DFT results

| formula | space group | theory | formation energy [eV atom⁻¹] | lab value |
|---|---|---|---|---|
| tetragonal Mn3N | I4/mmm | r²SCAN | -0.33 | Mn3N (phase not stated): formation enthalpy -31.2 kcal/mol, or -0.338 eV/atom (298 K) |
| Li2HfN2 | P-3m1 | r²SCAN | -1.37 | - |
| tetragonal NaBa2LaC4N8 | P422 | r²SCAN | -0.85 | - |
| monoclinic RuErH5 | C2/m | r²SCAN | -0.50 | - |
| monoclinic ScCu2YS4 | P2/m | r²SCAN | -1.55 | - |
| ZnBe3Te4 | I-42m | HSE06+D3 | -0.46 | - |
| Sr2Al2O5 | Ima2 | HSE | -3.03 | - |
| trigonal CuCaI | P-3m1 | r²SCAN | -0.88 | - |
| Ni2Pt4AgAu3 | C2/m | r2SCAN+rVV10 | -0.06 | - |
| orthorhombic Mo8IrIn15O48 | Cmm2 | r2SCANh | -1.83 | - |
| trigonal NbTa4C5 | P-3m1 | r²SCAN | -0.68 | - |
| tetragonal ZrOSe | P4/nmm | r2SCAN+rVV10 | -2.67 | - |